LaCu2F6 (C2/m), (010) surface, 8.1 Å film by SevenNet-l3i5 (machine-learned potential) -> surface energy 0.34 J/m²
Co6TaGe6 (P6/mmm) by HSE06 -> density of states within about 0.4 eV of the Fermi level 0.284 states/eV per atom
Al2AgTi (P4mm), neutral Ag-site vacancy, 32-atom supercell by PBEsol -> density of states within about 0.4 eV of the Fermi level 0.573 states/eV per atom
MoZnN2 (11-20) (P6_3/mmc), 5.8 Å slab by r²SCAN+rVV10 -> surface energy 3.01 J/m²
Ni3CuTi12 (I4/mmm) by PBEsol -> longitudinal speed of sound in a polycrystal 6.026 km/s, transverse speed of sound in a polycrystal 3.024 km/s, elastic Debye temperature 411.0 K
Al11Co (P-3m1), substitutional Ni on the Co site, on 1 of 4 sublattice sites by MACE-MPA-0 (machine-learned potential) -> substitution energy -0.19 eV
SnHfS2Te2 (P2/m), 2D sheet, 1-layer-thick film by r²SCAN+rVV10 (remark: doubtful: it includes the strain energy of another functional's geometry) -> formation energy -0.72 eV per atom
V4AgTe8 (F-43m) by MACE-MPA-0 (machine-learned potential) -> lowest optical phonon at the zone centre (negative if imaginary) 47.97 cm⁻¹
RuTi2 (0 1 0) (Cmcm), 13.2 Å slab by PBEsol -> density of states within about 0.2 eV of the Fermi level 1.113 states/eV per atom
Ni2TaHf3 (Fmm2) by r2SCAN -> lattice constant a 5.095 Å, lattice constant b 9.023 Å, lattice constant c 8.877 Å, density 13.57 g/cm³, mean distance to the nearest neighbour 2.642 Å, shortest distance between two atoms 2.548 Å
Y3PdZn3Si2 (P-62m), (10-10) surface, 11.7 Å film by HSE06 -> computed band gap 0.00 eV
RuNbTa2 (Fm-3m), neutral Ta-site vacancy, 32-atom supercell by PBEsol -> density of states within about 0.4 eV of the Fermi level 0.764 states/eV per atom
IrIn2BiO8 (Cmmm), (010) surface, 10.4 Å film by PBEsol (remark: not the ground state) -> net magnetic moment 0.14 μB per atom
Ga5In3N4As4 (P3m1) by r2SCAN -> lattice constant a 3.701 Å, lattice constant c 24.82 Å
Fe9Ge (0 1 0) (C2/m), 7.9 Å slab by r2SCAN -> computed band gap 0.00 eV
VTi2CN2 (I4mm), substitutional P on the C site, on 1 of 5 sublattice sites by PBEsol -> density of states within about 0.4 eV of the Fermi level 0.507 states/eV per atom
Ga2AuZnMgSr (C2/m) by MACE-MPA-0 (machine-learned potential) -> volume 21.6 Å³ per atom
Ba2MgF6, (100) film, about 8 Å thick (on the ordered crystal's own axes), with H for the outermost F by HISS -> electron affinity 1.13 eV
Al3GaBAs5 (11-20) (R3m), 5.8 Å slab by HSEsol -> electron affinity 4.69 eV
AgRhMg4 (P4/mmm), substitutional Zn on the Ag site, on 1 of 4 sublattice sites by MS-PBEl (remark: doubtful: it includes the strain energy of another functional's geometry) -> substitution energy 0.49 eV
Ba2SrV2O8 (R-3m) by r2SCAN -> hole mass (harmonic mean over directions) 2.549 m_e, energy of mixing from Ba3V2O8 and Sr3V2O8 in the R-3m structure 15.59 meV/atom
CuGe (P6_3/mmc), neutral Cu-site vacancy, 32-atom supercell by HSEsol -> density of states within about 0.4 eV of the Fermi level 0.274 states/eV per atom
La4Ge2As (I-42d), substitutional Al on the Ge site, on 1 of 8 sublattice sites by r2SCAN -> density of states within about 0.4 eV of the Fermi level 0.699 states/eV per atom
AlIrF6 (10-10) (R-3), 4.3 Å slab by HSE06 -> computed band gap 2.94 eV
antifluorite dimagnesium carbide (1 1 1), 9.4 Å slab by HSE06 -> computed band gap 1.24 eV
Nb4B7C (P-6m2) by r2SCAN (remark: doubtful: the cell and its end members may not have kept one structure) -> energy of mixing from NbB2 and NbC2 in the P63/mmc structure -0.092 meV/atom
Sn2SiGe3 (P1), neutral Si-site vacancy (next to 2 Ge and 2 Sn), 24-site supercell, all Δμ = 0 relative to the elemental phases by r2SCAN (remark: doubtful) -> formation energy 1.72 eV
ZnAg2Cu4Ni (P4/mmm) by r2SCAN -> volume 13.1 Å³ per atom
Rb2NiAs2 (Cmcm), (100) surface, 13.5 Å film by r2SCAN -> computed band gap 0.00 eV
PtCo2Fe (1 1 0) (P4mm), 3.7 Å slab by HSEsol (remark: doubtful: it includes the strain energy of another functional's geometry) -> surface energy 2.19 J/m²
Hg4Pd3Zr (I4/mmm) by MACE-MPA-0 (machine-learned potential) -> shear modulus (Hill average) 23.99 GPa, Young's modulus (Hill average) 66.59 GPa, highest zone-centre vibration of the computed cell 176.7 cm⁻¹, Poisson's ratio (Hill average) 0.388, longitudinal speed of sound in a polycrystal 3.159 km/s, transverse speed of sound in a polycrystal 1.352 km/s
RbF2 (I4/mmm), substitutional Sr on the Rb site, on 1 of 8 sublattice sites by PBEsol -> substitution energy -5.83 eV